Simulation summary

Task: estimate the DFT-r2SCAN result for a neutral Al-on-Mn antisite in Mn2Cr3AlS8 in R-3m (28-atom cell).
Answer: net spin moment of the cell 3.996 μB and largest spin moment on one atom 4.272 μB

Task: estimate the r²SCAN+rVV10 result for a Ge dopant on a Ga site in a sheet of HgGaTeI (substitution level 1/9) (remark: doubtful: the moment doesn't fit the electron count, so bands are partly filled on this k-mesh).
Answer: net spin moment of the cell 0.500 μB and largest spin moment on one atom 0.059 μB

Q: What does DFT-PBEsol give for a neutral Al vacancy defect (next to 1 N) in tetragonal Al$_5$NP$_4$ in I-4, #82 (30-atom supercell)?
A: The net spin moment of the cell is 0.999 μB and the largest spin moment on one atom is 0.165 μB.

Q: What does DFT-PBEsol give for a Zr dopant on an In site in orthorhombic Zn$_2$InPN$_4$ in Pmn2$_1$, #31 (substitution level 1/4) (remark: doubtful: the moment doesn't fit the electron count, so bands are partly filled on this k-mesh)?
A: The net spin moment of the cell is 0.531 μB and the largest spin moment on one atom is 0.185 μB.

Task: estimate the HSEsol result for a neutral O vacancy defect (next to 1 Co) in tetragonal Sr$_2$LaCoMnO$_7$ in I4mm, #107 (48-atom supercell) (remark: doubtful: the run may have ended in a false, metastable or unconverged electronic or spin state).
Answer: net spin moment of the cell 18 μB and largest spin moment on one atom 2.979 μB

Task: estimate the DFT-PBEsol result for a C dopant on an O site in orthorhombic Ca$_3$SiO in Imma, #74 (substitution level 1/6) (remark: doubtful: the moment doesn't fit the electron count, so bands are partly filled on this k-mesh).
Answer: net spin moment of the cell 0.739 μB and largest spin moment on one atom 0.294 μB

Q: What does DFT-r2SCAN give for a neutral W-on-Na antisite defect in tetragonal KNaWO$_2$F$_4$ in P4/nmm, #129 (36-atom supercell)?
A: The net spin moment of the cell is 3 μB and the largest spin moment on one atom is 0.462 μB.

Task: estimate the r²SCAN-L result for a neutral N vacancy (site 5 of 6) in Ga3AlB4N8 in Cm (32-atom cell).
Answer: net spin moment of the cell 1 μB and largest spin moment on one atom 0.128 μB

Q: What does DFT-r2SCAN give for a Ni dopant on a Si site (site 5 of 5) in trigonal SiC in P3m1, #156 (substitution level 1/35)?
A: The net spin moment of the cell is 2 μB and the largest spin moment on one atom is 1.036 μB.

Task: estimate the DFT-r2SCAN result for a neutral Li interstitial in Rb2KTlI4 in P2/m (32-atom cell).
Answer: net spin moment of the cell 1 μB and largest spin moment on one atom 0.218 μB

Q: What does r²SCANh give for a Sr dopant on a Ti site in tetragonal titanium sulfide (TiS$_2$) in I4$_1$/amd, #141 (substitution level 1/8) (remark: doubtful)?
A: The net spin moment of the cell is 0.000 μB.

Q: What does r²SCAN+D3(BJ) give for a neutral Li interstitial in trigonal lithium palladium bromide (Li$_2$PdBr$_6$) in P-31m, #162 (27-atom supercell)?
A: The net spin moment of the cell is 1 μB and the largest spin moment on one atom is 0.174 μB.